At the optB88-vdW//r2SCAN+rVV10 level, the reaction Si3H8 → SiH2(SiH3)* + SiH3* on clean Si0.5Ge0.5(100)-p(2×2) with buckled dimers (lateral cell area: 1.22 nm²) (remark: not checked against measurements; one random arrangement of the alloy) shows a ΔE, separated reactants → adsorbed products of -2.21 eV. At the transition-state theory on r2SCAN+rVV10 level, the reaction HfCp(NMe2)3 → C11H22HfN3* + H* (by C-H scission; HfCp(NMe2)3 = (cyclopentadienyl)tris(dimethylamido)hafnium) at a full inhibitor layer of octylphosphonic acid (bound by OctPO3H2 → PC8H18O3* + ½ H2; 5.7 per nm²) on clean Ru(0001) surface (1.57 nm² supercell, gas pressure 10 Pa) (remark: not checked against measurements; a structure isn't fully relaxed; a surface atom is drawn up, over an unknown barrier; from a constrained structure, not a true saddle; with estimated vibrations) shows an Arrhenius activation energy E_a with the adsorbed state as initial state, T = 250 °C of 8.82 eV, a log10 A (s⁻¹), reaction from the adsorbed state, 250 °C of 8.4, a log10(k/s⁻¹) from the adsorbed state at 250 °C of -76.6 and a log10 of the reactive uptake coefficient at 250 °C of -92.0. According to rev-vdW-DF2//r2SCAN+rVV10, tricarbonyl(trimethylenemethane)ruthenium adsorbed on a full inhibitor layer of (3-aminopropyl)triethoxysilane (bound by APTES + H* → SiC7H18NO2* + C2H6O; 0.7 per nm²) on methylated amorphous SiO2 (a model of SiOCH), with 2.8 Si-CH3 and 1.4 OH per nm² (1.45 nm² cell) (remark: not checked against measurements; one patch of a glass that a learned potential made; the slab may have a lower form) has an energy change on adsorption of the intact molecule (negative if bound) of -0.60 eV. At the optB88-vdW//r2SCAN+rVV10 level, an inhibitor layer of aniline (bound by aniline → C6H6N* + ½ H2) on (2×1) oxygen-covered W(110) surface (½ ML in threefold sites) (lateral cell area: 1.70 nm²) (remark: r2SCAN+rVV10 missed its lab check on layers' densities and losses) shows a saturation packing density, limited by available sites or by a loss of over 0.6 eV in energy gain relative to the first molecule of 3.5 molecules per nm². According to transition-state theory on rev-vdW-DF2//r2SCAN+rVV10, the reaction Mo(cht)(CO)3 → C10H7MoO3* + H* (by C-H scission, on the surface's metal atoms; Mo(cht)(CO)3 = tricarbonyl(cycloheptatriene)molybdenum) at a full inhibitor layer of ethanol (bound by EtOH → C2H5O* + ½ H2; 6.7 per nm²), less one molecule per cell, on clean TiN (100) facet (1.78 nm² supercell, gas pressure 10 Pa) (remark: not checked against measurements; a product has no bond to the surface, and might desorb; assumes that the H is carried off; with estimated vibrations) has a common logarithm of the net per-site reaction rate in s⁻¹ at 150 °C, competition from other reactions ignored of -27.4, a common logarithm of the net per-site reaction rate in s⁻¹ at 250 °C, competition from other reactions ignored of -22.8 and a common logarithm of the net per-site reaction rate in s⁻¹ at 350 °C, competition from other reactions ignored of -19.6. At the transition-state theory on rev-vdW-DF2//r2SCAN+rVV10 level, trimethylindium adsorbed on a full inhibitor layer of (dimethylamino)trimethylsilane (bound by SiMe3(NMe2) + H* → SiC3H9* + C2H7N; 2.5 per nm²), less one molecule per cell, on amorphous HfO2 with 6.7 OH per 100 Å² of surface (1.19 nm² supercell, gas pressure 10 Pa) (remark: not checked against measurements; one patch of a glass that a learned potential made; with estimated vibrations) shows a log10 θ_mol,eq (fractional, non-reactive) at 250 °C of -7.0. According to optB88-vdW//r2SCAN+rVV10, the reaction O-H* + TiCl4 → O-TiCl3* + HCl at a full inhibitor layer of acetylacetone (enol) (bound by Hacac + OH* → C5H7O2* + H2O; 2.0 per nm²) on amorphous TiO2 with 4.1 OH per nm² (1.46 nm² cell) (remark: not checked against measurements; from a constrained structure, not a true saddle; one patch of a glass that a learned potential made; the products lie above the transition state) has a saddle-point energy relative to the isolated reactants of -0.81 eV and a ΔE_TS, inhibited minus uninhibited surface, each at its best site of 0.19 eV. At the rev-vdW-DF2//r2SCAN+rVV10 level, the reaction Ru(tmm)(CO)3 → C7H5O3Ru* + H* (by C-H scission; Ru(tmm)(CO)3 = tricarbonyl(trimethylenemethane)ruthenium) at a full inhibitor layer of ethanol (bound by EtOH + OH* → C2H5O* + H2O; 5.7 per nm²) on wurtzite-type CoO(0001) surface with a bridging OH coverage of 5.7 nm⁻² (model of the native oxide of Co) (lateral cell area: 1.40 nm²) (remark: not checked against measurements; an unconfirmed saddle; the inhibitors move aside, over an unknown barrier; this method nearly closes the oxide's gap) shows a saddle-point energy relative to the isolated reactants of 2.58 eV, an activation barrier relative to the adsorbed state of 2.89 eV and a ΔE_TS, inhibited minus uninhibited surface, each at its best site of 2.25 eV. At the r2SCAN+rVV10 level, the reaction C4H9S* + H2 → Et2S + H* at a full inhibitor layer of diethyl sulfide (bound by Et2S → C4H9S* + ½ H2; 2.7 per nm²) on bare Cu(111) (1.48 nm² cell) (remark: this method missed its lab check on layers' densities and losses; other bonds change too) shows a reaction energy from the separated reactants to the separated products of -0.13 eV and a desorption energy E_des of the gas-phase product of 0.85 eV. At the rev-vdW-DF2//r2SCAN+rVV10 level, the reaction Ru(EtCp)(dmpd) → C14H19Ru* + H* (by C-H scission; Ru(EtCp)(dmpd) = (2,4-dimethylpentadienyl)(ethylcyclopentadienyl)ruthenium) on bare C54-TiSi2(001) (1.57 nm² cell) (remark: not checked against measurements; other bonds change too; the slab has a lower form) shows a ΔE_rxn (separated reactants → adsorbed products, surface annealed) of -3.43 eV. According to r2SCAN+rVV10, the reaction Mo(NMe2)3* + H2 → MoH(NMe2)2* + HNMe2 (with further changes of bonds) on hydroxylated monoclinic ZrO2(-111), with 4.5 bridging OH per nm², carrying the product of O-H* + Mo(NMe2)4 → O-Mo(NMe2)3* + HNMe2 (lateral cell area: 1.33 nm²) (remark: not checked against measurements; other bonds change too; the precursor's own reaction is doubtful) has a reaction energy from the separated reactants to the separated products of 0.82 eV. According to ωB97M-V//r2SCAN+rVV10, the reaction O-[C3H9Si]* + WOCl4 → O-WOCl3* + [C3H9Si]Cl at a full inhibitor layer of (dimethylamino)trimethylsilane (bound by SiMe3(NMe2) + H* → SiC3H9* + C2H7N; 2.7 per nm²), less one molecule per cell, on amorphous Al2O3 with 7.2 OH per 100 Å² of surface (lateral cell area: 1.11 nm²) (remark: not checked against measurements; one patch of a glass that a learned potential made; the slab has a lower form) has a saddle-point energy relative to the isolated reactants of -0.09 eV, an activation barrier relative to the adsorbed state of 1.34 eV, a ΔE, separated reactants → adsorbed products of -1.57 eV and a reaction energy from the separated reactants to the separated products of -0.90 eV. According to transition-state theory on rev-vdW-DF2//r2SCAN+rVV10, pentakis(dimethylamido)tantalum adsorbed on a full inhibitor layer of acetic acid (bound by AcOH → C2H3O2* + ½ H2; 5.2 per nm²), less one molecule per cell, on bare cubic TaN(100), distorted (1.54 nm² cell) (remark: not checked against measurements; its electronic state is in doubt; the ideal slab's distortion is peculiar to this cell; with estimated vibrations) has an Arrhenius activation energy for molecular desorption (250 °C) of 0.81 eV, a base-10 logarithm of the rate constant for desorption of the intact molecule in s⁻¹ at 150 °C of 10.0, a base-10 logarithm of the rate constant for desorption of the intact molecule in s⁻¹ at 250 °C of 11.8 and a base-10 logarithm of the rate constant for desorption of the intact molecule in s⁻¹ at 350 °C of 13.1. At the transition-state theory on optB88-vdW//r2SCAN+rVV10 level, the reaction RuCp2 → Ru(C5H5)* + C5H5* (opening one of the surface's Si-N bonds; RuCp2 = bis(cyclopentadienyl)ruthenium) on amorphous Si3N4 functionalized with fluorine at 4.3 atoms/nm² and NH at 4.3 groups/nm² (1.16 nm² supercell, gas pressure 10 Pa) (remark: r2SCAN+rVV10 missed its lab check on sticking probabilities; a higher saddle may lie on the way; crowded by its periodic images; its edge-sharing tetrahedra may be unusually reactive; one patch of a glass that a learned potential made; the saddle covers only part of the step; the slab has a lower form; with estimated vibrations) shows a log10(k/s⁻¹) from the adsorbed state at 250 °C of -12.4. At the optB88-vdW//r2SCAN+rVV10 level, the reaction CoCp2 → Co(C5H5)* + C5H5* (CoCp2 = bis(cyclopentadienyl)cobalt) at a full inhibitor layer of aniline (bound by aniline → C6H6N* + ½ H2; 2.0 per nm²), less one molecule per cell, on clean Co(0001) surface (lateral cell area: 1.47 nm²) (remark: not checked against measurements; from a constrained structure, not a true saddle; the top may be a constrained point on the way into the layer) shows a saddle-point energy relative to the isolated reactants of -0.44 eV and a ΔE_TS, inhibited minus uninhibited surface, each at its best site of 0.40 eV. At the RPBE//r2SCAN+rVV10 level, the reaction MoOCl4 → MoCl4* + O* on clean Rh(111) surface (lateral cell area: 0.99 nm²) (remark: not checked against measurements; its electronic state is in doubt; r2SCAN+rVV10's magnetism here may be an artefact) shows a ΔE_rxn (separated reactants → adsorbed products, surface annealed) of -0.71 eV. At the transition-state theory on HSE06-D3(BJ)//r2SCAN+rVV10 level, the reaction MoOF3* + H2 → MoHOF2* + HF on O-MoOF3*-bearing amorphous WO3 surface (4.1 OH per nm², representing native WOx) formed by O-H* + MoOF4 → O-MoOF3* + HF (1.46 nm² supercell, gas pressure 10 Pa) (remark: not checked against measurements; one patch of a glass that a learned potential made; the precursor's own reaction is doubtful) shows an Arrhenius activation energy E_a with the adsorbed state as initial state, T = 250 °C of 1.36 eV, a log10(k/s⁻¹) from the adsorbed state at 250 °C of -2.9, a log10 of the rate constant of the reverse reaction in s⁻¹ at 250 °C of 10.4, a k_B T² d ln k_des/dT for the gaseous product at 250 °C of 0.33 eV, a log10[k_des(product) (s⁻¹)] at 250 °C of 12.0 and a log10 of the reactive uptake coefficient at 250 °C of -15.9. At the HSE06-D3(BJ)//r2SCAN+rVV10 level, the reaction Mo(cht)(CO)2* + H2 → Mo(cht)(CO)(H2)* + CO on amorphous Ta2O5 at an OH density of 4.7 per nm² with adsorbed Mo(cht)(CO)2*, formed by loss of CO from Mo(cht)(CO)3 (lateral cell area: 1.27 nm²) (remark: not checked against measurements; one patch of a glass that a learned potential made; the ligand could probably leave far faster unaided; the slab has a lower form) shows an activation barrier relative to the adsorbed state of 1.81 eV and a saddle-point energy relative to the isolated reactants of 1.66 eV. At the rev-vdW-DF2//r2SCAN+rVV10 level, the reaction HfCl4 → HfCl3* + Cl* on bare tetragonal W2N(001), β-Mo2N-type (lateral cell area: 1.46 nm²) (remark: not checked against measurements; a structure isn't fully relaxed; its electronic state is in doubt; the slab has a lower form) shows a ΔE, separated reactants → adsorbed products of -3.27 eV. According to transition-state theory on r2SCAN+rVV10, the reaction O-[C3H9Si]* + Hf(NMe2)4 → O-Hf(NMe2)3* + [C3H9Si]NMe2 (Hf(NMe2)4 = tetrakis(dimethylamido)hafnium) at a full inhibitor layer of (dimethylamino)trimethylsilane (bound by SiMe3(NMe2) + H* → SiC3H9* + C2H7N; 2.3 per nm²), less one molecule per cell, on hydroxylated rutile SnO2(110) carrying 4.7 terminal OH per nm² and 4.7 bridging OH per nm² (1.29 nm² supercell, gas pressure 10 Pa) (remark: not checked against measurements; from a constrained structure, not a true saddle; other bonds change too; sensitive to the slab's thickness; with estimated vibrations) has a common logarithm of the net per-site reaction rate in s⁻¹ at 150 °C, competition from other reactions ignored of -28.0, a common logarithm of the net per-site reaction rate in s⁻¹ at 250 °C, competition from other reactions ignored of -23.7 and a common logarithm of the net per-site reaction rate in s⁻¹ at 350 °C, competition from other reactions ignored of -20.7. According to transition-state theory on r2SCAN+rVV10, the reaction MoCl5 → MoCl4* + Cl* at a full inhibitor layer of phenylphosphonic acid (bound by PhPO3H2 → PC6H6O3* + ½ H2; 2.0 per nm²) on clean Mo(110) surface (1.54 nm² supercell, gas pressure 10 Pa) (remark: not checked against measurements; each molecule is taken to wait as the bound ion; from a constrained structure, not a true saddle; the inhibitors move aside, over an unknown barrier; with estimated vibrations) has a log10 of the reactive uptake coefficient at 400 °C of 0.0. At the r2SCAN+rVV10 level, the reaction [C4H9S]* + Hf(NMe2)4 → NMe2* + [C4H9S]Hf(NMe2)3 (Hf(NMe2)4 = tetrakis(dimethylamido)hafnium) at a full inhibitor layer of butanethiol (bound by BuSH + OH* → C4H9S* + H2O; 3.8 per nm²), less one molecule per cell, on disordered RuO2/Ru(0001) with 3.8 OH nm⁻², a stand-in for ruthenium's native oxide (lateral cell area: 1.57 nm²) (remark: not checked against measurements; from a constrained structure, not a true saddle; its electronic state is in doubt; one patch of a glass that a learned potential made; the reference layer relaxed to a lower form; the true top may be higher) shows a saddle-point energy relative to the isolated reactants of -0.83 eV. According to transition-state theory on optB88-vdW//r2SCAN+rVV10, (cyclopentadienyl)tris(dimethylamido)hafnium adsorbed on hydroxylated (0001) surface of wurtzite ZnO with 5.6 bridging OH groups per nm² (1.08 nm² supercell, gas pressure 10 Pa) (remark: not checked against measurements; a lower, reacted state exists; includes a rearrangement of the surface; the adsorbed molecule has a nearly broken bond; the polar slab has an unscreened field) has a log10 θ_mol,eq (fractional, non-reactive) at 250 °C of 0.0. According to transition-state theory on rev-vdW-DF2//r2SCAN+rVV10, the reaction MoF6 → MoF5* + F* on clean Ir(111) surface (1.02 nm² supercell, gas pressure 10 Pa) (remark: this method missed its lab check on sticking probabilities; a higher saddle may lie on the way; the product is barely a minimum; the saddle may be that of another motion) has a log10 of the rate constant of the reverse reaction in s⁻¹ at 250 °C of 11.9. According to transition-state theory on r2SCAN+rVV10, the reaction O-[C3H9Si]* + Ru(EtCp)2 → O-Ru(EtCp)* + [C3H9Si]EtCp (Ru(EtCp)2 = bis(ethylcyclopentadienyl)ruthenium) at a full inhibitor layer of (dimethylamino)trimethylsilane (bound by SiMe3(NMe2) + H* → SiC3H9* + C2H7N; 2.7 per nm²), less one molecule per cell, on a-MoO3 with 4.1 OH/nm² (Mo native oxide model) (1.46 nm² supercell, gas pressure 10 Pa) (remark: not checked against measurements; a lower path may exist; a structure isn't fully relaxed; from a constrained structure, not a true saddle; its electronic state is in doubt; one patch of a glass that a learned potential made; with estimated vibrations) has a log10 A (s⁻¹), reaction from the adsorbed state, 250 °C of 13.2 and a log10(k/s⁻¹) from the adsorbed state at 250 °C of -41.6.